First-principles data

Q: What does r²SCAN give for Sc2MgNb [P4/mmm]?
A: The electrons per atom (filled shells, Sc 3d) is 1.9, the band centre from the Fermi level (filled shells, Sc 3d) is -1.18 eV, the electrons per atom (filled shells, Nb 4d) is 4.4 and the band centre from the Fermi level (filled shells, Nb 4d) is -1.46 eV.

Task: estimate the r²SCAN result for alpha-dibismuth trimolybdenum dodecaoxide.
Answer: distance to the next valence band 0.00 eV

Task: estimate the r²SCAN result for Sr3In3Ga2 [Cmcm].
Answer: electrons per atom (filled shells, Ga 4p) 2.6 and band centre from the Fermi level (filled shells, Ga 4p) -2.33 eV

Q: What does r2SCAN+rVV10 give for K2MnS3 [Cmcm]?
A: The volume is 25 Å³/atom.

Task: estimate the r2SCAN+rVV10 result for C12H10BiI3N2 [P-1].
Answer: gap slope with pressure -111 meV/GPa, calculated gap slope with log volume 1.23 eV, calculated least direct gap slope with log volume 1.13 eV and hydrostatic bulk modulus 11.1 GPa

Task: estimate the r²SCAN result for Fe9Rh7 [Pm-3m].
Answer: formation energy -0.2 eV/atom

Task: estimate the r²SCAN result for Mg3IrSi3 [C2/m].
Answer: absorption of a small sphere in water (400 to 700 nm) 13 μm²/μm³ and absorption of a small sphere in water (700 to 1350 nm) 6.3 μm²/μm³

Q: What does r2SCAN+U give for Ca4ZnCoSi4O14 [P-4]?
A: The mean electron effective mass is 0.49 m_e.

Q: What does r²SCAN give for ZrZn22 [Fd-3m]?
A: The mean Bader charge (Zr) is 1.36 e and the mean Bader charge (Zn) is -0.06 e.

Q: What does r²SCAN give for MnPd4Sb [C2/m]?
A: The formation energy is -0.4 eV/atom.

Q: What does r²SCAN give for CaTeO4 (calcium tellurate) [P2/c]?
A: The elastic constant (C46) is -19.8 GPa.

Task: estimate the r²SCAN result for CoGe (cobalt monogermanide) [Pnma].
Answer: volume 13 Å³/atom